Calculated properties

Cl at the Σ9 (114)[1-10] symmetric tilt grain boundary in bcc W, one solute atom per 0.85 nm²; DFT (r2SCAN) (remark: not checked against measurements); segregation energy to the free surface, referenced to a substitutional solute in bulk W, most favourable site on either fracture surface (negative favours segregation) -7.91 eV